Computed values

| formula | space group | system | method | remark | result | experiment |
|---|---|---|---|---|---|---|
| CuPt-ordered InP0.5As0.5 | - | neutral In vacancy (VIn) (next to 3 As and 1 P), 28-atom cell, from the pure elements | PET-OMat-S (machine-learned potential) | - | defect formation energy 3.2 eV | - |
| Sn4Ge3 | C2/m | (001) surface, 6.2 Å film | GGA-PBE | - | workfunction 4.1 eV | - |
| TaMoS3Te | P3m1 | neutral Te vacancy (VTe), 24-atom cell | r²SCAN+rVV10 | doubtful | electronic density of states near the Fermi level (within about 0.4 eV) 0.429 states/eV per atom | - |
| ordered Sc0.6Al0.4N | Immm | (001)-oriented surface, 15.2 Å film | GGA-PBEsol | - | γ_surf 2.8 J m⁻² | - |
| Mg2CdZnO4 | P4mm | Sb incorporated on the Cd sublattice (SbCd), 1 in 4 | SCAN | - | computed max. energy gap near E_F 0.533 eV; computed gap between the highest occupied and lowest unoccupied levels 0.000 eV | - |
| ordered Ga0.5Al0.5As | P3m1 | neutral As vacancy (VAs) (next to 1 Al and 3 Ga), under +2.4% of biaxial strain in the (0001) plane, 32-atom cell, from the pure elements | PET-OMat-S (machine-learned potential) | - | defect formation energy 3.1 eV | - |
| CO2 | P3121 | B substituting for C, 1 in 18 | r²SCAN | - | cell spin magnetic moment 1 μ_B; highest spin magnetic moment among all atomic sites 0.092 μ_B | - |
| SrSi2 | P4332 | - | r²SCAN | - | a-axis lattice constant 6.539 Å; ρ_calc 3.416 g/cm³; mean distance to the closest neighbouring atom 2.682 Å; minimum nearest-neighbour distance 2.390 Å | a = 6.54 Å (SrSi2 type), density = 3.35 g/cm³ (cubic) |
| ordered SnS1.25Se0.75 | P3m1 | Sb incorporated on the Sn sublattice (SbSn) (site 2 of 4), 1 in 12 | PET-MAD-S 1.6+D3(BJ) (machine-learned potential) | - | substitution energy E_sub 1.2 eV | - |
| ordered Sn0.5Ge0.5O2 | P21/c | - | DFT-LDA | doubtful: it includes the strain energy of another functional's geometry | heat of formation -2.0 eV/atom | - |
| Rb2NiTe2 | Immm | (010)-oriented surface, 12.3 Å film | rev-vdW-DF2 | - | workfunction 3.7 eV | - |
| ordered In0.875Al0.125N | P-42m | neutral N vacancy (VN) (next to 1 Al), 32-atom cell | GGA-PBE | - | largest atomic shift in the host crystal 0.369 Å | - |